## HfVW (Imma)
r2SCAN meta-GGA results
bulk modulus: 195 GPa

## cubic AlF$_{6}$K$_{2}$Li
r2SCAN meta-GGA results
bulk modulus: 58 GPa

## Li$_{8}$O$_{6}$Ti (#148)
r2SCAN meta-GGA results
bulk modulus: 111 GPa

## Hg$_{2}$SnTh (#123)
r2SCAN meta-GGA results
bulk modulus: 74 GPa

## ThAlSi2 (P-3m1)
r2SCAN meta-GGA results
bulk modulus: 96 GPa

## SrSn3S4 (Pm)
r2SCAN meta-GGA results
bulk modulus: 37 GPa

## B$_{2}$Li$_{4}$O$_{5}$ (#29)
r²SCAN+rVV10 results
bulk modulus: 40 GPa

## ReTaTi$_{4}$ (#123)
r2SCAN meta-GGA results
bulk modulus: 146 GPa

## Mn2SiO4 (Pnma)
r²SCAN+U results
bulk modulus: 129 GPa
lab value: bulk modulus 128 GPa (300 K, isothermal, isotropic average)

## O$_{3}$SeSr (#11)
r2SCAN meta-GGA results
bulk modulus: 58 GPa

## CoO$_{6}$Sr$_{2}$Te (#14)
r²SCAN+U results
bulk modulus: 139 GPa

## BaLi$_{2}$Se$_{2}$ (#164)
r2SCAN meta-GGA results
bulk modulus: 35 GPa

## MgN$_{2}$Sn (#122)
r2SCAN meta-GGA results
bulk modulus: 134 GPa

## K$_{2}$O$_{3}$Pb$_{2}$ (#199)
r²SCAN+rVV10 results
bulk modulus: 28 GPa

## Al$_{3}$Mn$_{2}$Ru (#51)
r2SCAN meta-GGA results
bulk modulus: 116 GPa

## LiNbRb$_{2}$S$_{4}$ (#2)
r²SCAN+rVV10 results
bulk modulus: 21 GPa

## Al$_{2}$GeMgN$_{4}$ (#31)
r2SCAN meta-GGA results
bulk modulus: 187 GPa

## K$_{2}$S$_{2}$ (#189)
r²SCAN+rVV10 results
bulk modulus: 22 GPa

## La3PdIn (Pm-3m)
r2SCAN meta-GGA results
bulk modulus: 43 GPa